When NiO (R-3m) is measured, a = 4.18 Å (NaCl type, rhombohedrally distorted).
Q: What does PBE give for NiO (space group R-3m)?
A: The unit cell dimension a is 2.971 Å and the cell length c is 7.216 Å.

Q: What does PBEsol give for NiAl6 (space group R-3m, no. 166)?
A: The unit cell dimension a is 2.815 Å, the cell length c is 46.03 Å, the ρ is 3.478 g cm⁻³, the ⟨dNN⟩ is 2.659 Å and the minimum nearest-neighbour distance is 2.450 Å.

Q: What does r²SCAN give for Sn4S5Se3 (space group R3m, no. 160)?
A: The unit cell dimension a is 7.493 Å and the cell length c is 18.53 Å.

As measured, WN (P-6m2) has a = 2.893, c = 2.826 Å (delta, hexagonal).
Task: estimate the r²SCAN result for delta-tungsten mononitride (space group P-6m2, no. 187).
Answer: unit cell dimension a 2.861 Å and cell length c 2.893 Å

Q: What does LDA give for Li substituting for Cu in MoIrCuAl6 (space group Cm) (1 in 4)?
A: The unit cell dimension a is 5.666 Å, the unit-cell edge length b is 5.662 Å, the cell length c is 9.740 Å, the mean dopant–neighbour distance over the 8 closest atoms is 2.583 Å and the atomic volume change ΔΩ/Ω0 is 0.859 %.

Q: What does PBE+D3(BJ) give for PdTa2S4Se2 (space group Cm, no. 8)?
A: The unit cell dimension a is 11.88 Å, the unit-cell edge length b is 3.267 Å, the cell length c is 10.12 Å, the ρ is 7.104 g cm⁻³, the ⟨dNN⟩ is 2.435 Å and the β angle of the conventional unit cell is 116.1 °.

Task: estimate the PBEsol result for F replacing O (FO) (next to 1 Si) in MoSiO4 (space group Cmmm, no. 65) (25% F).
Answer: unit cell dimension a 6.418 Å, unit-cell edge length b 6.986 Å, cell length c 2.628 Å, d_avg (doped site to nearest atom) 2.056 Å and atomic volume change ΔΩ/Ω0 5.637 %

Q: What does PBE give for 2H-CuInO2 (space group P63/mmc)?
A: The unit cell dimension a is 3.360 Å, the cell length c is 11.64 Å, the ρ is 6.138 g cm⁻³, the ⟨dNN⟩ is 1.938 Å and the minimum nearest-neighbour distance is 1.846 Å.